DFT results

DD-r²SCANH with spin-orbit coupling predicts that rhombohedral LaAlO3 has a computed band gap of 6.2 eV. When LaAlO3 (R-3c) is measured, the band gap is 5.6 eV (perovskite). DFT (r2SCAN) predicts that the (100) PdPtSi surface (Pnma, no. 62) has a work function of 5.0 eV. DFT (PBE) predicts that the (11-20) Li2Pt surface (P6/mmm, no. 191) has a work function of 3.5 eV. r²SCAN+U, scaled to measurement predicts that CaO2 (C2/c, no. 15) has an energy of Mn²⁺'s emission from r2SCAN+U of 1.42 eV. DFT (r2SCAN) gives the (001) BaCaMgGe2 surface (Amm2, no. 38) a surface energy of 0.2 J/m2. DFT (r2SCAN) predicts that CsNaPd4As4 (Pmc21, no. 26) has a net moment of 0.0 μB/atom. DFT (r2SCAN) gives CrMn3NiSb4 (Pm, no. 6) a volume of 20 Å³/atom. DD-r²SCANH with spin-orbit coupling predicts that Mo3O2S7 (Amm2, no. 38) has a computed band gap of 2.2 eV.